Simulation summary

With PBEsol, we obtain for the coincidence interface of Cu(111) with N-terminated WC-type TaN(0001) (matched at 4:3 surface cells, rotated by 30°, TaN strained by -0.6% and -0.6%) (remark: the same calculation in r2SCAN missed its lab check; an idealized interface; the parted face is only metastable) a Wad of 2.51 J/m^2.
Calculations on the gas-phase reaction Ba(NEtMe)2 → BaH(NEtMe) + MeN=CHMe with ωB97M-V//PBE0-D3(BJ) (remark: not checked against measurements) yield a ΔH_rxn at 298 K of 150.4 kJ/mol, a G(products) − G(reactants) at 298 K and 1 bar of 98 kJ/mol, a G(products) − G(reactants) at 500 K and 1 bar of 59 kJ/mol and a G(products) − G(reactants) at 700 K and 1 bar of 20 kJ/mol.
With r2SCAN, we obtain for a three-Ga-backed N dangling-bond trap near Si3N4 on polar-face GaN (d = 1.0 Å into GaN from interface #2, GaN(000-1) (N face)–Si3N4, εF at VBM(GaN), ref. H2 molecule) (remark: one site in one model; not checked against measurements) a formation energy relative to the H-passivated site (q = 0) of 2.43 eV and a formation energy relative to the H-passivated site (q = -1) of 3.27 eV.
With HISS, we obtain for a Si dangling bond (Si_3≡Si•) with added F near the HfO2/Si(001) interface (top interface HfO2/Si(001), no. 1, 0.6 Å on the Si side) (remark: one site in one model; the site was built around H, so may be tight; a lower structure may be missing; not checked against measurements) a ΔE_pass (molecular F2 reference, EF at Si midgap, negative if exothermic) of -4.79 eV and a reaction energy for passivation by HF with release of 1/2 H2 (EF at Si mid-gap, negative = exothermic) of -1.75 eV.